Pd on Si's site next to interstitial H in diamond cubic Si (space group Fd-3m) (charge 0, spin 1/2, about C1 symmetry, nucleus: Si with 4 Si at 2.35 to 2.36 Å, 3.83 Å from the atom with the most spin) was studied in hybrid DFT (HSE06) (remark: the isotropic part lacks core polarization), where its weakest principal silicon-29 hyperfine coupling equals -15.6 MHz, its ²⁹Si A-tensor principal component of second-largest magnitude equals -16.1 MHz and its silicon-29 hyperfine interaction along the principal axis of strongest coupling equals -27.3 MHz.